Calculated properties

With optB86b-vdW on r2SCAN geometries, we obtain for an Ag-on-C substitution in NbC (space group Fm-3m) (rich limits from the elemental reference phases or the onset of spontaneous vacancy formation, neglecting secondary compound phases) (remark: not checked against measurements) a solution energy (Nb-rich, Ag from bulk Ag) of 4.57 eV and a solution energy (C-rich, Ag from bulk Ag) of 4.70 eV. Calculations on an ordered monolayer of the aminosilane C10H16F9NSi (O-H* + R-SiMe2(NMe2) → O-SiMe2R* + HNMe2, R = 1H,1H,2H,2H-perfluorohexyl) on α-quartz SiO2(0001) with 9.7 geminal silanols per nm² (3.25 molecules per nm², 2 per cell) with rev-vdW-DF2 yield a number of gauche bonds in the tails of 0 per cell, a mean number of bonds to the surface of 1 per molecule and a mean bond length from the molecule's Si to the surface's O of 1.69 Å. With a collision-limit estimate on ωB97M-V//PBE0-D3(BJ), we obtain for the gas-phase reaction WCl2(OiPr)4 → WCl2(OiPr)3 + OiPr (remark: not checked against measurements) a log10 of an upper bound on the high-pressure rate constant in s⁻¹ (400 °C) of -2.9. Calculations on Ag at the coincidence interface of Cu(111) with two sheets of 2H-MoS2 (substituting on the most compressed Cu site, one solute atom per 1.04 nm², matched at 19:12 surface cells, rotated by 6.6°, MoS<sub>2</sub> strained by -0.2% and -0.2%) with r2SCAN+rVV10 (remark: not checked against measurements; an idealized interface, with no sites tried inside the MoS2) yield a segregation energy from a substitutional site in bulk Cu (negative if bound) of 0.09 eV. Calculations on the reaction Ir(CH2CHCH2)(CO)3(g) + HCHO(g) → Ir(s) + CH2CCH2(g) + 4 CO(g) + 3/2 H2(g) with optB88-vdW//rev-vdW-DF2 (remark: this method missed its lab check, putting depositions too far uphill) yield an electronic reaction energy of 3.52 eV, a reaction free energy with each gas at 1 bar (200 °C) of 0.06 eV, a reaction free energy with each gas at 1 bar (300 °C) of -0.56 eV and a reaction free energy with each gas at 1 bar (400 °C) of -1.17 eV. With r2SCAN+rVV10, we obtain for (001)-oriented polar orthorhombic Hf<sub>0.5</sub>Zr<sub>0.5</sub>O<sub>2</sub> (space group Pca2_1) between short-circuited oxygen-terminated IrO<sub>2</sub>(100) electrodes (8 cation planes thick, ordered alloy, rutile IrO2 strained to fit the film, abrupt single-domain model, polarization counted from cubic fluorite, with 1/2 O removed for each outermost cation at its top interface, polarized toward the top interface, planes counted from the interface that the polarization points away from) (remark: not checked against measurements; an electrode reconstructed; the film became distorted at an interface) a density of states at the Fermi level in cation plane 7 of 0.0025 per eV per cation and a density of states at the Fermi level in cation plane 8 of 0.048 per eV per cation. With r2SCAN, we obtain for an O atom (bonded to 3 Ga; 2.64 Å from the defect) at an O vacancy (charge +2; the missing O was bonded to 3 Ga; nearest metals Ga at 1.6 Å, Ga at 2.5 Å, Ga at 2.7 Å, Ga at 3.2 Å and Ga at 3.3 Å) in amorphous form of Ga<sub>2</sub>O<sub>3</sub> (remark: such values missed their lab check; a learned potential made the glass) a quadrupole coupling C_Q of ¹⁷O of 6.63 MHz and a field-gradient asymmetry η of 0.08. Calculations on an As-on-Si substitution paired with a B-on-C substitution in 4H-SiC (on the quasi-cubic site of C and the quasi-cubic site of Si, net spin 1 μB at charge +1 and 0 μB at charge 0) with HSE06 yield a transition level above valence band (+1/0) of 0.08 eV and a transition level below conduction band (+1/0) of 3.06 eV. Calculations on Ti/NiSi(010) (single adatom, clean surface, Pnma setting with b shortest) with rev-vdW-DF2 (remark: the same calculation in r2SCAN+rVV10 missed its lab check on metal adatoms; the adatom is metastable, as it's lower once it enters or rearranges the surface; probably depends on the cell's size; the thin slab distorts; the surface is metastable, as it has a lower form) yield an adsorption energy from the free atom (negative if bound) of -5.880 eV. With r2SCAN-D4//ωB97X-D3(BJ), we obtain for gaseous CoCp(C2Me2)(CO) (name: (2-butyne)(carbonyl)(cyclopentadienyl)cobalt) (remark: not checked against measurements; the double hybrid and the other functionals disagree) a vertical ionization energy of 7.01 eV, an adiabatic ionization energy of 6.59 eV and an adiabatic electron affinity (the anion is rearranged) of 0.70 eV. Calculations on the AsGaIn≡As• defect near the interface of Al<sub>2</sub>O<sub>3</sub> on As-ended In<sub>0.5</sub>Ga<sub>0.5</sub>As(001) (1.3 Å into the In0.5Ga0.5As from interface 1, the upper As-terminated (001) face of In0.5Ga0.5As against Al2O3, total charge -1, reaction: As-H + H in a bond of the channel → bare As + H2) with HISS (remark: one path at one site in one model; an end point may not be fully relaxed; may include a change elsewhere in the stack; the products have a lower arrangement; not checked against measurements) yield a reverse barrier of 0.55 eV. Calculations on an O atom (neighbours Ga at 1.82 Å (which has 4 O), Zn at 1.90 Å (4 O), Zn at 1.94 Å (4 O)) in amorphous InGaZnO4 (cooled at 3 K/ps) (defect-free, quenched sample 7, 1 eV broadening, energy scale calibrated to ZnO's measured peak) with r2SCAN with a full core hole (remark: such values missed their lab check; a learned potential made the glass) yield an onset of the O K-edge absorption (where the cross-section reaches 0.25 Mb) of 532.48 eV, a centroid of the O K-edge absorption (over 528 to 548 eV) of 538.87 eV, a peak energy of the O K-edge absorption (1st of 2 peaks) of 534.2 eV and a peak energy of the O K-edge absorption (2nd of 2 peaks) of 542.5 eV. With RPBE//rev-vdW-DF2, we obtain for TiBr<sub>4</sub> on Si-terminated C54 TiSi<sub>2</sub>(111) with preadsorbed N(CH<sub>3</sub>)<sub>2</sub> (3.7 nm⁻²) (supercell area of 1.36 nm²) (remark: the same calculation in rev-vdW-DF2 missed its lab check on clean surfaces; an adsorbed state may be short-lived; it binds differently on the clean surface) a change in adsorption energy from the clean surface (positive if weaker) of -0.53 eV. Calculations on a Ge-on-Y substitution paired with a Hf-on-Y substitution in C-type Y<sub>2</sub>O<sub>3</sub> (ground-state configuration in each charge state) with DD-r2SCAN (remark: not checked against measurements) yield a relaxation volume (charge -1, Fermi level at the valence band top) of 0.2 Å³ and a relaxation volume (charge -1, Fermi level at the conduction band bottom) of -4.5 Å³. Calculations on the reaction Ru(dmpd)2* → Ru(dmpd)* + dmpd* on Ru(10-15) precovered with 5.9 CO per nm² (1.69 nm² cell, dmpd: 2,4-dimethylpentadienyl) with r2SCAN+rVV10//rev-vdW-DF2 (remark: the same calculation in rev-vdW-DF2 missed its lab check on clean surfaces' barriers; a lower path may have been missed; any barrier to entering the layer is left out; DFT didn't follow the whole path) yield an energy of the transition state relative to the gas-phase reactant of -4.08 eV. With RPBE//r2SCAN+rVV10, we obtain for the reaction Hf* + 4 F* + CH3OH(g) → Hf vacancy + HfF3(OCH3)(g) + HF(g) at a top Hf atom (originally bonded to 6 F; already out on the surface, 6.3 Å from its lattice site) on F-covered monoclinic HfO<sub>2</sub>(-111), 18.3 F atoms/nm² (on a reconstructed surface, cell area 1.31 nm²) (remark: r2SCAN+rVV10 missed its lab check on which materials etch; the surface has many rebuilt forms, and lower ones may exist; the surface is metastable, as it has a lower form) an overall reaction energy per atom removed of 1.32 eV.